* intermediate in the gas-phase oxidative addition of N2H4 to Pt(CH3)2 to give Pt(CH3)2(NH2)2, singlet, both breaking and forming bonds present: r2SCAN-D4//ωB97X-D3(BJ) (remark: not checked against measurements) enthalpy at 298 K relative to the separated reactants -74.3 kJ/mol
* gaseous Ru(cod)(CO), name: carbonyl(1,5-cyclooctadiene)ruthenium: binary-encounter-Bethe (BEB) theory on Hartree-Fock orbitals with an ωB97M-V threshold (remark: not checked against measurements; Hartree-Fock's electronic state may differ from DFT's) total electron-impact ionization cross section at 50 eV 26.8 Å², total electron-impact ionization cross section at 70 eV 28.5 Å², total electron-impact ionization cross section at 100 eV 27.9 Å², total electron-impact ionization cross section at 200 eV 22.4 Å², total electron-impact ionization cross section at 500 eV 13.3 Å², total electron-impact ionization cross section at 1000 eV 8.07 Å²
* beta-Si3N4, carbon-for-nitrogen substitution (CN), N site in a shell of 3 Si, mean radius 1.74 Å, charge states 0 and -1 with net moments of 1 μB and 0 μB respectively, the 0 state being metastable: HISS + one-dimensional multiphonon theory with HSE06 coupling (remark: from an extrapolated curve; other routes probably dominate; such values missed their lab check badly, and real capture can be far faster) direct multiphonon capture cross-section at 300 K (hole capture at charge -1) 3.4e-18 cm²
* BaSnO3 crystallized in a perovskite lattice, (111)-oriented film under +2% biaxial strain, space group R-3m, pseudocubic setting with a ≤ b ≤ c: PBEsol on r2SCAN+rVV10 geometries (remark: not checked against measurements; functionals give different space groups) mean Born effective charge of O along a -2.41 e, mean Born effective charge of O along b -2.41 e, mean Born effective charge of O along c -2.41 e
* amorphous multicomponent oxide with In, Ga and Zn cations in a mole ratio of 1:2:1, 11 non-hydroxyl O atoms (those within 4 Å of the defect) at interstitial H (charge -1; as a hydroxyl; nearest metals Ga at 2.5 Å, Ga at 2.6 Å, Ga at 2.6 Å, In at 2.7 Å and Ga at 3.4 Å): r2SCAN meta-GGA (remark: not checked against measurements; a learned potential made the glass; metals trap two of the electrons, and in HSE06 such forms are almost never as stable as charge +1; includes a lasting rearrangement of the glass; without the cell's charged background, about 0.2 eV higher per unit of positive charge) mean initial-state O 1s binding-energy shift (relative to the same atoms without the defect) 0.24 eV
* SiOCH, modeled as methylated amorphous SiO2 with 2.8 Si-CH3 and 1.4 OH per nm², RuO4 adsorbed on a full inhibitor layer of pivalic acid (bound by tBuCOOH + OH* → C5H9O2* + H2O; 0.7 per nm²), supercell area of 1.45 nm²: r2SCAN+rVV10 (remark: one patch of a glass that a learned potential made; the slab may have a lower form) shortest distance from the molecule's Ru to the surface's O 3.28 Å, height of the precursor's Ru above the undisturbed layer's top heavy atom -3.2 Å, net Bader charge of the adsorbed molecule -0.05 e
* pyrrole adsorbed on bare β-Mo2N(001), coverage 0.69 per nm², intact: vdW-DF2 (remark: the same calculation in r2SCAN+rVV10 missed its lab check; the surface is metastable, as it has a lower form) adsorption energy (negative if bound) -0.95 eV
* gas-phase ion-pair formation e⁻ + Ti(iPr)Cl3 → Ti(iPr)Cl2⁺ + Cl⁻ + e⁻: ωB97M-V//ωB97X-D3(BJ) (remark: not checked against measurements) thermochemical threshold energy at 0 K 8.08 eV
* pair of neutral H atoms in vacuum, lowest-energy state found, zero impact parameter, as a function of c.m. collision energy: scalar-relativistic LDA (remark: not checked against measurements) distance of closest approach (at 1 eV) 0.3949 Å, distance of closest approach (at 3 eV) 0.3615 Å, distance of closest approach (at 10 eV) 0.2878 Å, distance of closest approach (at 30 eV) 0.1935 Å, distance of closest approach (at 100 eV) 0.0968 Å
* an O vacancy holding one H in amorphous In-Zn oxide (In:Zn = 1:2), mean over sites, Fermi level at the conduction band minimum, against ½O2 and ½H2: DD-PBE0 (remark: a learned potential made the glass; not checked against measurements; some of its traps are shallow in r2SCAN, and may ionise in a larger cell) formation energy (charge -1) 4.25 eV
* the gas-phase ligand exchange TiBr4 + BCl3 → TiBr3Cl + BBrCl2: ωB97M-V//ωB97X-D3(BJ) Eckart tunneling factor at the highest transition state (100 °C) 1, Eckart tunneling factor at the highest transition state (200 °C) 1, Eckart tunneling factor at the highest transition state (300 °C) 1, Eckart tunneling factor at the highest transition state (400 °C) 1
* elementary step SiH2OC(CH3)(CHC(CH3)(O))(ads) → acac(ads) + SiH2(ads) on the Ir(211) surface, acac: acetylacetonate: optB88-vdW//rev-vdW-DF2 (remark: the same calculation in rev-vdW-DF2 missed its lab check; a pose with a barely broken bond is lower; the saddle has no imaginary mode on a rigid slab; the barrier may be too low, as DFT didn't follow the whole path) activation barrier from the adsorbed reactant 0.74 eV